Simulation summary

MgAg6Au in P4/mmm by r2SCAN → unscreened plasma energy of free electrons 7.56 eV, least unscreened plasma energy over polarisations 7.16 eV, plasmonic quality −ε1/ε2 at 633 nm 5.9, sunlight absorbed by an opaque piece 13 %, daylight through a 10 nm film 54 %, width of hyperbolic range 0.00 eV
K(NH3)2NH2 in C2221 by r²SCAN+rVV10 → electron density of states mass 0.47 m_e, effective density of conduction states at 300 K 8.2e+18 per cm³, distance to the next conduction band 2.82 eV, hole mass 5.1 m_e, hole density of states mass 10 m_e, effective density of valence states at 300 K 8.3e+20 per cm³
Y6ScS8 in Fm-3m by r2SCAN → elastic constant (C11) 211 GPa, elastic constant (C12) 25.6 GPa, elastic constant (C44) 36.9 GPa
indium phosphide (InP) by r²SCAN+rVV10 → bulk over shear modulus 2.09, longitudinal sound speed 4.94 km/s, transverse sound speed 2.67 km/s, mean sound speed 2.98 km/s, Debye temperature 302 K, minimum lattice thermal conductivity 0.66 W/(m K); vs lab value: longitudinal speed of sound 5.13 km/s (zincblende, 300 K), transverse speed of sound 3.1 km/s, Debye temperature 321 K (zincblende, 300 K)
CuP4Se3I in Cmce by r²SCAN+rVV10 → mean Bader basin volume (Cu) 14.8 Å³, mean Bader basin volume (P) 21.0 Å³, mean Bader basin volume (Se) 30.7 Å³, mean Bader basin volume (I) 40.5 Å³
K2Ac2PaTe6 in C2/m by r²SCAN+rVV10 → distance to the next valence band of its spin 1.08 eV, distance to the valence top of the other spin 1.09 eV
Cs2Sn(NH2)6 in P-3 by r²SCAN+rVV10 → shear modulus 10.5 GPa, Young's modulus 26.3 GPa, Poisson ratio 0.25, density 3.52 g/cm³, hydrostatic bulk modulus 17.8 GPa, universal anisotropy index 0.13
Rb3NaMn2Br9 in P-3m1 by r²SCAN+U+rVV10 → magnetic moment 0.60 μB per atom